## Ga6PAs5 in #156
PET-OMAD-S+D3(BJ) (machine-learned potential) results
remark: without LO-TO splitting
highest-frequency Γ mode without LO–TO splitting: 361 cm⁻¹

## RuZrC in #189
GGA-PBE results
remark: without LO-TO splitting
highest-frequency Γ mode without LO–TO splitting: 407 cm⁻¹

## Co4Mn2PdNiO8 in #12
MACE-MPA-0 (machine-learned potential) results
remark: without LO-TO splitting
highest-frequency Γ mode without LO–TO splitting: 664 cm⁻¹

## NbW in Cmme
MACE-MPA-0 (machine-learned potential) results
remark: without LO-TO splitting
highest-frequency Γ mode without LO–TO splitting: 213 cm⁻¹

## HfGeO4 in #115
SevenNet-0 (machine-learned potential) results
remark: without LO-TO splitting
highest-frequency Γ mode without LO–TO splitting: 703 cm⁻¹

## Nb3W3Al2 in Pmm2
PET-MAD-S 1.6 (machine-learned potential) results
remark: without LO-TO splitting
highest-frequency Γ mode without LO–TO splitting: 326 cm⁻¹

## YSc4N5 in #12
GGA-PBE results
remark: without LO-TO splitting
highest-frequency Γ mode without LO–TO splitting: 601 cm⁻¹

## ordered AlAs0.5Sb0.5 in #115, +2% [110] uniaxial strain, lateral dimensions fixed
GGA-PBE results
remark: without LO-TO splitting
highest-frequency Γ mode without LO–TO splitting: 343 cm⁻¹